DFT results

According to HSE, near-interface C_Si–H complex in the SiO2/4H-SiC(11-20) system (0.9 Å from interface 1, 4H-SiC side) (remark: one site in one model; not checked against measurements) has a binding energy (positive if bound) relative to interstitial H 6.8 Å into the 4H-SiC (Fermi level at the VBM of 4H-SiC) of 2.47 eV, a binding energy (positive if bound) relative to interstitial H 6.8 Å into the 4H-SiC (Fermi level at mid-gap of 4H-SiC) of 2.47 eV and a binding energy (positive if bound) relative to interstitial H 6.8 Å into the 4H-SiC (Fermi level at the CBM of 4H-SiC) of 2.57 eV.